DFT results

Crystal, Symmetry, Functional, Energy of mixing from SnGe3 and SnSi3 in the R3m structure [meV/atom]
Sn2Si3Ge3, Pm, HISS+SOC, 17.83